First-principles data

r2SCAN+rVV10 gives a surface Mo atom (bonded to 10 Mo, and to O of the adsorbate; 0.1 Å above the adsorbate-free surface's top heavy atom; one of 2 alike) beside intact adsorbed tBuOH on pristine Mo(110) (adsorbed at a surface density of 0.89 × 10¹⁴ per cm²) a shortest bond length Mo-Mo of 2.67 Å, a longest bond length Mo-Mo of 3.18 Å and a bond length Mo-O (to the adsorbate) of 2.40 Å.